Computed values

With TPSS, we obtain for a neutral Sc interstitial in Y2Sc3InN6 (Pmm2) (24-atom cell, from the pure elements) (remark: doubtful: it includes the strain energy of another functional's geometry) a formation energy E<sub>f</sub> of 4.76 eV.

With r2SCAN+D3(BJ)-ATM, we obtain for a neutral cesium monovacancy (v<sub>Cs</sub>) (7-fold site) in Cs<sub>2</sub>NaVO<sub>4</sub> (P2<sub>1</sub>/m) (relative to the pure elements, supercell of 32 atoms) (remark: doubtful: it includes the strain energy of another functional's geometry) a formation energy E<sub>f</sub> of 4.97 eV.

Calculations on a neutral zinc monovacancy (VZn) (5-fold site) in Ba<sub>2</sub>Zn<sub>3</sub>In<sub>4</sub>Sn (P-4m2) (relative to the pure elements, supercell of 30 atoms) with MACE-MPA-0 (machine-learned potential) yield a formation energy E<sub>f</sub> of 0.22 eV.

With HSE06 hybrid DFT, we obtain for a neutral interstitial nitrogen atom (N<sub>i</sub>) in Sc<sub>8</sub>C<sub>3</sub>Se<sub>3</sub>O (R-3m) (relative to the pure elements, supercell of 30 atoms) (remark: doubtful: it includes the strain energy of another functional's geometry) a formation energy E<sub>f</sub> of -3.30 eV.

With r2SCAN meta-GGA, we obtain for a neutral zinc-on-niobium antisite (ZnNb) in Nb<sub>2</sub>Pd<sub>9</sub>Zn (P4/mmm) (relative to the pure elements, supercell of 24 atoms) a formation energy E<sub>f</sub> of 0.12 eV.

Calculations on a neutral zinc monovacancy (VZn) (site 1 of 7) in CdZn<sub>7</sub>SeTe<sub>7</sub> (P1) (relative to the pure elements, supercell of 32 atoms) with r2SCAN meta-GGA yield a formation energy E<sub>f</sub> of 2.60 eV.

Calculations on a neutral indium monovacancy (VIn) (site 2 of 2) in CsKIn<sub>2</sub>I<sub>4</sub> (P2/m) (relative to the pure elements, supercell of 32 atoms) with DFT-LDA yield a formation energy E<sub>f</sub> of 0.98 eV.

Calculations on a neutral silicon monovacancy (VSi) in Ni<sub>6</sub>BSi<sub>2</sub> (P31m) (relative to the pure elements, supercell of 27 atoms) with DFT-LDA (remark: doubtful: it includes the strain energy of another functional's geometry) yield a formation energy E<sub>f</sub> of 3.51 eV.